Crystal  Symmetry  Case  Method  Result
NiO  R-3m  +1.2% biaxial strain in the (11-20) plane  MACE-MPA-0 (machine-learned potential)  strain-induced change in total energy 3.440 meV/atom; mean in-plane stress (negative in compression) 4.786 GPa
YFe$_{2}$B$_{2}$  I4/mmm  (100)-plane biaxial strain: -1.5%  MACE-MPA-0 (machine-learned potential)  strain-induced change in total energy 5.663 meV/atom; mean in-plane stress (negative in compression) -4.867 GPa
Fe$_{7}$Co$_{5}$Ni$_{2}$  P2/m  uniaxial strain ε = +1% along [001]  MACE-MPA-0 (machine-learned potential)  strain-induced change in total energy 0.451 meV/atom; axial stress under uniaxial loading (tensile positive) 1.206 GPa
CsRbHfF6  P3m1  +3% uniaxial strain along [11-20]  MACE-MPA-0 (machine-learned potential)  strain-induced change in total energy 1.175 meV/atom; axial stress under uniaxial loading (tensile positive) 0.602 GPa